Calculated properties

1. Ca2GeO4 (#70), indium-for-germanium substitution, 1 out of 4: r2SCAN+D3(BJ) total magnetization of the cell 1 Bohr magnetons, maximum local spin moment 0.194 Bohr magnetons
2. FeVP2O8F2 (P-1), neutral F vacancy, 28-atom cell: r2SCAN total magnetization of the cell 11 Bohr magnetons, maximum local spin moment 4.201 Bohr magnetons
3. HSbS2 (#2), neutral antisite antimony on the sulfur sublattice (next to 1 H), 32-atom host supercell: rVV10 (remark: doubtful) total magnetization of the cell 0.333 Bohr magnetons, maximum local spin moment 0.066 Bohr magnetons
4. YSc3In2N6 (#164), neutral missing nitrogen atom (next to 3 In and 3 Y), 36-atom host supercell: r2SCAN (remark: doubtful: the moment doesn't fit the electron count, so bands are partly filled on this k-mesh) total magnetization of the cell 0.623 Bohr magnetons, maximum local spin moment 0.049 Bohr magnetons
5. Ba2SrCaTe4 (P2/m), Bi substituting for Te (next to 3 Ba, 2 Ca and 1 Sr), 1 in 16: PBEsol (remark: doubtful: the moment doesn't fit the electron count, so bands are partly filled on this k-mesh) total magnetization of the cell 0.866 Bohr magnetons, maximum local spin moment 0.356 Bohr magnetons
6. Sc3In2AlN6 (P2/m), neutral In vacancy, 24-atom cell: BEEF-vdW (remark: doubtful: the moment doesn't fit the electron count, so bands are partly filled on this k-mesh) total magnetization of the cell 2.586 Bohr magnetons, maximum local spin moment 0.345 Bohr magnetons
7. YGe2TaO8 (#82), neutral missing germanium atom (site 2 of 2), 24-atom host supercell: WC total magnetization of the cell 4 Bohr magnetons, maximum local spin moment 0.446 Bohr magnetons
8. MnHgC4N4S4 (#1), neutral missing nitrogen atom, 28-atom host supercell: PBEsol (remark: doubtful: it relaxed to a cell whose proportions differ from the given one's by over 8%) total magnetization of the cell 7 Bohr magnetons, maximum local spin moment 3.849 Bohr magnetons
9. Lu3Al5O12 (Ia-3d), Hf substituting for Lu, 1 in 12: r2SCAN total magnetization of the cell 1 Bohr magnetons, maximum local spin moment 0.381 Bohr magnetons
10. KCr3O8 (#2), neutral oxygen self-interstitial, 36-atom host supercell: r2SCAN total magnetization of the cell 9 Bohr magnetons, maximum local spin moment 2.372 Bohr magnetons
11. 3R-CuAlO2, tungsten-for-copper substitution, 1 out of 16: vdW-DF-C09 (remark: doubtful: the moment doesn't fit the electron count, so bands are partly filled on this k-mesh) total magnetization of the cell 3.9 Bohr magnetons, maximum local spin moment 2.552 Bohr magnetons
12. geikielite (MgTiO3), zinc-for-titanium substitution, 1 out of 8: PBEsol total magnetization of the cell 1.999 Bohr magnetons, maximum local spin moment 0.257 Bohr magnetons
13. palmierite-type Sr3V2O8, tellurium-for-vanadium substitution, 1 out of 4: TM (remark: doubtful) total magnetization of the cell 0.440 Bohr magnetons, maximum local spin moment 0.087 Bohr magnetons
14. MnAu2Al (#194), neutral oxygen interstitial, 32-atom host supercell: SOGGA (remark: doubtful) total magnetization of the cell 33.45 Bohr magnetons
15. spinel MgSc2Se4 (#227), neutral magnesium self-interstitial, 28-atom host supercell: PBEsol (remark: doubtful: the moment doesn't fit the electron count, so bands are partly filled on this k-mesh) total magnetization of the cell 0.528 Bohr magnetons, maximum local spin moment 0.070 Bohr magnetons
16. La3CoGaS7 (P63), neutral Cu interstitial, 24-atom cell: AM05 total magnetization of the cell 5 Bohr magnetons, maximum local spin moment 2.054 Bohr magnetons
17. monoclinic NiWO4, gadolinium-for-tungsten substitution, 1 out of 4: PBEsol (remark: not the ground state; doubtful) total magnetization of the cell 2 Bohr magnetons, maximum local spin moment 6.673 Bohr magnetons
18. InN (#216), sodium-for-indium substitution, 1 out of 16: mBEEF total magnetization of the cell 2.074 Bohr magnetons, maximum local spin moment 0.311 Bohr magnetons
19. Ca3V2O8 (#12), cobalt-for-vanadium substitution, 1 out of 8: PBEsol total magnetization of the cell 4 Bohr magnetons, maximum local spin moment 2.178 Bohr magnetons
20. Ba3Ga3Si2TaO14 (#150), zinc-for-gallium substitution, 1 out of 6: r2SCAN+D3(BJ) total magnetization of the cell 1 Bohr magnetons, maximum local spin moment 0.308 Bohr magnetons
21. NiO (#166), hafnium-for-nickel substitution, 1 out of 14: PBEsol (remark: doubtful: the moment doesn't fit the electron count, so bands are partly filled on this k-mesh) total magnetization of the cell 1.587 Bohr magnetons, maximum local spin moment 1.284 Bohr magnetons
22. Na2LiIrCl6 (#146), neutral hydrogen interstitial, 40-atom host supercell: r2SCAN total magnetization of the cell 1 Bohr magnetons
23. CsFeF4 (#129), radium-for-cesium substitution (site 2 of 2), 1 out of 4: revPBE0 (remark: not the ground state) total magnetization of the cell 19 Bohr magnetons, maximum local spin moment 4.244 Bohr magnetons
24. HfZrSSe3 (P3m1), neutral S vacancy (next to 3 Zr), 48-atom cell: MGGAC (remark: doubtful: the moment doesn't fit the electron count, so bands are partly filled on this k-mesh) total magnetization of the cell 1.866 Bohr magnetons, maximum local spin moment 0.257 Bohr magnetons
25. GaAl5As3Sb3 (#6), neutral missing arsenic atom (site 2 of 3), 24-atom host supercell: PBEsol (remark: doubtful: the moment doesn't fit the electron count, so bands are partly filled on this k-mesh) total magnetization of the cell 0.861 Bohr magnetons, maximum local spin moment 0.085 Bohr magnetons
26. In4SnO8 (#12), neutral missing indium atom (4-fold site), 26-atom host supercell: mBJ total magnetization of the cell 3 Bohr magnetons, maximum local spin moment 0.790 Bohr magnetons
27. Bi2Ge3O9 (#176), iron-for-germanium substitution, 1 out of 6: PBEsol+U total magnetization of the cell 4 Bohr magnetons, maximum local spin moment 3.584 Bohr magnetons
28. 2H-MoSe2 (#194), rhodium-for-molybdenum substitution, 1 out of 8: r2SCAN total magnetization of the cell 3 Bohr magnetons, maximum local spin moment 0.839 Bohr magnetons
29. NbCo4Cu (#216), zinc-for-cobalt substitution, 1 out of 16: PBEsol (remark: doubtful) total magnetization of the cell 8.386 Bohr magnetons
30. TiCo5Al4 (#123), neutral antisite titanium on the aluminum sublattice (next to 5 Al, 8 Co and 1 Ti), 40-atom host supercell: N12 (remark: doubtful) total magnetization of the cell 0.490 Bohr magnetons
31. LiAlP2S6, selenium-for-phosphorus substitution in a sheet, 1 out of 8: r2SCAN total magnetization of the cell 1 Bohr magnetons, maximum local spin moment 0.334 Bohr magnetons
32. BaScAsO5 (#15), neutral missing scandium atom, 32-atom host supercell: vdW-DF2 total magnetization of the cell 3 Bohr magnetons, maximum local spin moment 0.656 Bohr magnetons